When a nanosheet of ordered GaTe0.5S0.5 is calculated with PBE+D3 (remark: doubtful), the electron affinity χ is 3.92 eV. When Sn2SiGe3 (space group P3m1) is calculated with MS2, the electronic density of states near the Fermi level (within about 0.4 eV) is 0.053 states/eV per atom. We ran PBEsol on Al2AsN(010) surface (space group Cm) (slab thickness = 5.4 Å) and found that its VBM depth below vacuum is 4.87 eV. When MgGeAs2 (space group Pna21) is calculated with SCAN, the calculated lowest direct band-gap energy E_dir is 1.155 eV. In the lab, AlN (P63mc) shows an ionisation energy of 9.5 eV (air-exposed epitaxial film, unchanged after sputter and anneal, synchrotron ARUPS). We ran PBE+D3(BJ) on wurtzite aluminium nitride(10-10) surface (slab thickness = 5.4 Å) and found that its VBM depth below vacuum is 5.75 eV. We ran PBEsol on Sr2HfZrO6(100) surface (space group I4/m) (slab thickness = 8.6 Å) and found that its surface energy is 1.28 J m-2. When a thin (001)-oriented layer of elemental cadmium (~11 Å thick) is calculated with PBE, the electronic density of states near the Fermi level (within about 0.2 eV) is 0.441 states/eV per atom. We ran PET-MAD-S 1.6 (machine-learned potential) on TaNbN2 (space group P-6m2) and found that its formation enthalpy is -1.31 eV/atom. We ran PW91 on zinc-blende cadmium(II) telluride(110) surface (space group F-43m) (slab thickness = 13.8 Å) (remark: doubtful: it includes the strain energy of another functional's geometry) and found that its surface energy is 0.21 J m-2. When Bi2ZnS4 (space group I-42d) is calculated with PBE+D3(BJ) (remark: doubtful), the electron effective mass is 0.39 m₀. We ran LAK on Si7C (space group P-4m2) and found that its electronic density of states near the Fermi level (within about 0.4 eV) is 0.028 states/eV per atom. We ran PBEsol on Ga substituting for Si (site 1 of 7) in SnSi7 (space group Cm) (14.3% Ga) and found that its calculated HOMO-LUMO energy gap ΔE_HL is 0.000 eV.